Computed values

r2SCAN meta-GGA predicts that a substitutional yttrium impurity at the scandium site (site 1 of 3) in monoclinic S5Sc5Si (C2/m, monoclinic) (1/20 substitution) has a substitution energy of -0.16 eV.